First-principles data

| crystal | space group | theory | superconducting energy gap in the absence of 4f moments [meV] | superconducting penetration depth λ_L (4f moments omitted) [nm] | superconducting coherence length without 4f magnetic moments [nm] | γ (with electron-phonon mass enhancement) [mJ/(K² mol of formula units)] | DOS at E_F summed over both spin channels [per eV per atom] | plasma energy ħω_p [eV] |
|---|---|---|---|---|---|---|---|---|
| hexagonal TmCuAl | P-62m | r2SCAN | 0.034 | 55 | 2100 | 5.6 | 0.57 | 4.3 |